Computed values

| crystal | case | method | remark | harmonic wavenumber [cm-1] |
|---|---|---|---|---|
| low-cristobalite SiO2(101) (single-silanol coverage: 4.9 nm⁻²) | band of the Mg-O stretch of OH2 bonded to Mg (one mode per cell) at the reacting site before the step Mg-O-H* + Hf(NMe2)4 → Mg-O-Hf(NMe2)3* + HNMe2 (earlier: MgCp2 binds at O-H and loses Cp as CpH, then H2O replaces the grafted group's Cp with OH, releasing CpH), cell covering 1.6 square nanometres | DFT (PBEsol) | such values missed their lab check in r2SCAN+rVV10; other bonds also changed, which the equation doesn't show; less sure, as it couples to atoms that were held | 439 |
| bare Ru(0001) | band of the bend of CH bonded to two C and two Ru (mixed with the bend of CH bonded to two C and Ru; the higher in wavenumber of 2 such; one mode per cell) at the reacting site before the step C5H5* → C5H4* + H* (earlier: Cp is adsorbed alone), 1.0 nm² cell | r2SCAN+rVV10 | such values missed their lab check in r2SCAN+rVV10 | 902 |